Computed values

compound  space group  functional  bulk modulus [GPa]
monoclinic Co2MnNi12  #12  MEAM (force field)  191
cubic Ni3PtSi4Ta4  #215  PET-OMat-S (machine-learned potential)  181
SrSn2Te3  Pmc21  GGA-PBEsol  34
orthorhombic AuSb2Sn  #65  GGA-PBEsol  72
tetragonal Al3Co2Pd  #123  GGA-PBEsol  185
monoclinic Au8Ba6Pd8PtRu  #3  PET-OMat-S (machine-learned potential)  80
tetragonal Ag3Te2  #113  GGA-PBEsol  55
orthorhombic BiS4Sb3Sc8  #42  PET-OMAD-S (machine-learned potential)  75
monoclinic CdHgPb2Se8Sn4  #10  PET-OMAD-S (machine-learned potential)  54
rhombohedral BeCd3S2Te2  #160  SevenNet-l3i5 (machine-learned potential)  46
monoclinic BaCd2Cs2S4  #12  PET-OMAD-S (machine-learned potential)  21
CdZnSe2  Pmn21  PET-MAD-S 1.6 (machine-learned potential)  53